Crystal	Case	Theory	Remark	Initial-state chemical shift of the O 1s binding energy from its mean in the defect-free film [eV]	Initial-state O 1s core-level shift (CLS) from the same atom's binding energy in the pristine structure [eV]
amorphous In-Ga-Zn oxide (In:Ga:Zn = 3:1:2)	O atom (bonded to 2 In and 2 Zn; 3.60 Å from the defect) at interstitial H (charge -1; as H on metal; nearest metals Ga at 1.6 Å, In at 2.2 Å, Zn at 3.2 Å, Zn at 3.3 Å and Zn at 3.3 Å)	r2SCAN	not checked against measurements; a learned potential made the glass; usually not the lowest form at this charge; without the cell's charged background, about 0.2 eV higher per unit of positive charge; with the core hole its sign may differ	-0.04	-0.01
amorphous gallium-zinc oxide (1:2 Ga:Zn)	O atom (bonded to 1 Ga and 3 Zn; 3.01 Å from the defect) at an O vacancy (charge 0; the missing O was bonded to 1 Ga and 2 Zn; nearest metals Ga at 1.5 Å, Zn at 1.6 Å, Zn at 2.0 Å, Ga at 3.1 Å and Zn at 3.6 Å)	r2SCAN	not checked against measurements; a learned potential made the glass; with the core hole its sign may differ	-0.02	0.06
amorphous indium-zinc oxide (1:1 In:Zn)	O atom (bonded to 3 In and 1 Zn; 2.71 Å from the defect) at interstitial H (charge -1; as H on metal; nearest metals In at 1.7 Å, In at 1.9 Å, In at 2.7 Å, In at 2.8 Å and In at 3.4 Å)	r2SCAN	not checked against measurements; a learned potential made the glass; usually not the lowest form at this charge; without the cell's charged background, about 0.2 eV higher per unit of positive charge; with the core hole its sign may differ	0.14	0.13
amorphous 1:1:2 indium-gallium-zinc oxide	O atom (bonded to 1 In and 3 Zn; 3.41 Å from the defect) at an O vacancy holding two H (charge +2; as one H on metal and a hydroxyl; the missing O was bonded to 1 In, 1 Ga and 2 Zn; nearest metals In at 2.0 Å, Zn at 2.2 Å, Zn at 2.4 Å, Ga at 2.6 Å and Zn at 3.5 Å)	r2SCAN	not checked against measurements; a learned potential made the glass; includes a lasting rearrangement of the glass; without the cell's charged background, about 0.2 eV higher per unit of positive charge; with the core hole its sign may differ	0.17	0.02
amorphous indium-zinc oxide (1:3 In:Zn)	O atom (bonded to 2 In and 2 Zn; to 3 In and 2 Zn without the defect; 2.83 Å from the defect) at an O vacancy holding one H (charge +1; as H on metal; the missing O was bonded to 1 In and 3 Zn; nearest metals Zn at 2.0 Å, Zn at 2.0 Å, In at 2.4 Å, Zn at 2.4 Å and Zn at 3.2 Å)	r2SCAN	not checked against measurements; a learned potential made the glass; without the cell's charged background, about 0.2 eV higher per unit of positive charge; with the core hole its sign may differ	0.41	0.26
amorphous In2O3	O atom (bonded to 4 In; 2.80 Å from the defect) at an O vacancy holding two H (charge 0; as two H on metals; the missing O was bonded to 4 In; nearest metals In at 2.1 Å, In at 2.4 Å, In at 2.7 Å, In at 2.8 Å and In at 3.5 Å)	r2SCAN	not checked against measurements; a learned potential made the glass; includes a lasting rearrangement of the glass; with the core hole its sign may differ	0.05	-0.08
amorphous In-Ga-Zn oxide (In:Ga:Zn = 2:2:1)	O atom (bonded to 2 In and 1 Ga; 3.17 Å from the defect) at interstitial H (charge -1; as H on metal; nearest metals In at 1.9 Å, In at 2.0 Å, In at 2.8 Å, In at 3.1 Å and In at 3.4 Å)	r2SCAN	not checked against measurements; a learned potential made the glass; usually not the lowest form at this charge; without the cell's charged background, about 0.2 eV higher per unit of positive charge; with the core hole its sign may differ	-0.49	0.01
a-InGaZnO4 (cooling rate 3 K/ps)	O atom (bonded to 1 In, 1 Ga and 2 Zn; 3.69 Å from the defect) at interstitial H (charge -1; as H on metal; nearest metals Zn at 1.8 Å, In at 2.0 Å, Zn at 2.1 Å, Ga at 3.1 Å and Ga at 3.4 Å)	r2SCAN	not checked against measurements; a learned potential made the glass; usually not the lowest form at this charge; includes a lasting rearrangement of the glass; without the cell's charged background, about 0.2 eV higher per unit of positive charge; with the core hole its sign may differ	0.19	-0.01